Simulation summary

Neutral antisite aluminum on the cobalt sublattice (Al$_\text{Co}$) (site 2 of 2) in TaCo$_{6}$Al (space group P$\bar{6}$m2, No. 187) (24 atoms/cell) was studied in PBEsol+DMFT, where its largest lasting magnetic moment of any d shell in the paramagnetic regime equals 0.451 μ_B and its largest instantaneous d-electron local moment equals 1.492 μ_B. Substitutional iron on the nickel site (Fe$_\text{Ni}$) (13-fold site) in Ni$_{8}$N (space group Fm$\bar{3}$m, No. 225) (sublattice concentration 1/32) was studied in PBEsol+DMFT, where its largest lasting magnetic moment of any d shell in the paramagnetic regime equals 2.209 μ_B and its largest instantaneous d-electron local moment equals 2.560 μ_B. Cu$_{3}$V$_{2}$O$_{8}$ (space group P2$_{1}$/c, No. 14) was studied in PBEsol+DMFT (remark: not the ground state), where its largest lasting magnetic moment of any d shell in the paramagnetic regime equals 0.880 μ_B and its largest instantaneous d-electron local moment equals 0.965 μ_B. Within PBEsol+DMFT, substitutional selenium on the chlorine site (Se$_\text{Cl}$) (site 1 of 6) in KTcCl$_{3}$ (space group Cc, No. 9) (sublattice concentration 1/24) is found to have a largest lasting magnetic moment of any d shell in the paramagnetic regime of 0.622 μ_B and a largest instantaneous d-electron local moment of 1.772 μ_B. Within PBEsol+DMFT, the (10$\bar{1}$0) surface of Fe$_{2}$Si (space group P$\bar{6}$2m, No. 189) (film thickness 5.6 Å) is found to have a largest lasting magnetic moment of any d shell in the paramagnetic regime of 2.212 μ_B and a largest instantaneous d-electron local moment of 2.526 μ_B. Within PBEsol+DMFT, Zn$_{2}$TaNb$_{3}$N$_{8}$ (space group R$\bar{3}$m, No. 166) is found to have a largest lasting magnetic moment of any d shell in the paramagnetic regime of 0.017 μ_B and a largest instantaneous d-electron local moment of 1.494 μ_B. Within PBEsol+DMFT, Sr3HfNb2O9 (space group P4/mmm) is found to have a largest lasting magnetic moment of any d shell in the paramagnetic regime of 0.163 μ_B and a largest instantaneous d-electron local moment of 1.493 μ_B. Within PBEsol+DMFT, Mn3Co (space group I4/mmm) is found to have a largest lasting magnetic moment of any d shell in the paramagnetic regime of 0.800 μ_B, a largest instantaneous d-electron local moment of 2.205 μ_B and a ratio of the quasiparticle effective mass to the band mass of 1.914.